Computed values

We ran DFT-r2SCAN on a neutral vacant Cu site (VCu) (next to 9 Cu and 3 Pt) in PtCu4 in R-3m (35-atom cell) and found that its D(E) averaged from about 0.4 eV below to about 0.4 eV above EF is 0.319 states/eV per atom.
When a neutral Zr vacancy in HfZrTiN3 in P3m1 (24-atom cell) is calculated with DFT-r2SCAN, the D(E) averaged from about 0.4 eV below to about 0.4 eV above EF is 0.308 states/eV per atom.
We ran LAK on WP in P-6m2 and found that its D(E) averaged from about 0.4 eV below to about 0.4 eV above EF is 0.349 states/eV per atom.
We ran DFT-r2SCAN on IrPd in P4/mmm and found that its D(E) averaged from about 0.4 eV below to about 0.4 eV above EF is 1.250 states/eV per atom, its directionally averaged bare plasma frequency is 7.766 eV, its in-plane Drude plasma frequency is 7.884 eV, its bare c-axis plasma frequency ωp,c is 7.525 eV, its orientation-averaged ρλ product is 4.937 10⁻¹⁶ Ω m² and its bulk resistivity × MFP, basal plane is 4.988 10⁻¹⁶ Ω m².
When AgGaSn2O6 in R3 is calculated with DFT-PBEsol, the D(E) averaged from about 0.4 eV below to about 0.4 eV above EF is 0.071 states/eV per atom.
When HfTe2 in C2/m is calculated with PBE+D3(BJ), the D(E) averaged from about 0.4 eV below to about 0.4 eV above EF is 0.285 states/eV per atom, the directionally averaged bare plasma frequency is 2.833 eV and the orientation-averaged ρλ product is 33.47 10⁻¹⁶ Ω m².
We ran DFT-PBEsol on a 2D sheet of ReMoW2S8 and found that its D(E) averaged from about 0.4 eV below to about 0.4 eV above EF is 0.262 states/eV per atom and its Γ-point frequency of the computational cell's topmost phonon branch is 433.4 cm^-1.
When CuAl3 in P4/mmm is calculated with optB86b-vdW, the D(E) averaged from about 0.4 eV below to about 0.4 eV above EF is 0.346 states/eV per atom.
When a neutral Nb-on-Mo antisite defect (NbMo) (site 1 of 3) in NbMo3CN3 in P3m1 (32-atom cell) is calculated with rev-vdW-DF2 (remark: doubtful: the average over energy may be far from the value at the Fermi level itself, and can even change the other way), the D(E) averaged from about 0.4 eV below to about 0.4 eV above EF is 0.346 states/eV per atom.
When W replacing Nb (WNb) in Ta2NbC3 in C2/m (1 in 5) is calculated with PW91, the D(E) averaged from about 0.4 eV below to about 0.4 eV above EF is 0.345 states/eV per atom.
We ran DFT-r2SCAN on a neutral vacant In site (VIn) in Heusler Ni2MnIn (32-atom cell) and found that its D(E) averaged from about 0.4 eV below to about 0.4 eV above EF is 0.554 states/eV per atom, its spin polarization near EF is -33.32 %, its cell spin magnetic moment is 39.51 μ_B and its maximum local spin moment is 3.932 μ_B.
We ran DFT-PBE on C15 NbCr2 in Fd-3m (remark: doubtful) and found that its D(E) averaged from about 0.4 eV below to about 0.4 eV above EF is 1.031 states/eV per atom.
We ran DFT-PBEsol on Nb replacing Ta (Nb_Ta) in Ta2VC3 in I4/mmm (25% Nb) (remark: doubtful: the k-mesh, or the interpolation on it, may be too coarse) and found that its D(E) averaged from about 0.4 eV below to about 0.4 eV above EF is 0.451 states/eV per atom.
We ran GFN1-xTB (tight binding) on TiS2 in P-3m1 (remark: doubtful: it relaxed to a cell whose proportions differ from the given one's by over 8%) and found that its D(E) averaged from about 0.4 eV below to about 0.4 eV above EF is 0.587 states/eV per atom.
We ran DFT (LDA) on Hf replacing Ti (HfTi) in Ti2PbC in P6_3/mmc (1 in 16) and found that its D(E) averaged from about 0.4 eV below to about 0.4 eV above EF is 0.528 states/eV per atom.
We ran DFT-PBE on Be2GaTi3 in P-3m1 and found that its D(E) averaged from about 0.4 eV below to about 0.4 eV above EF is 0.693 states/eV per atom.